Calculated properties

Compound  Symmetry  Functional  Density [g/cm³]
CsIn5S8  C2/m  r2SCAN meta-GGA  4.68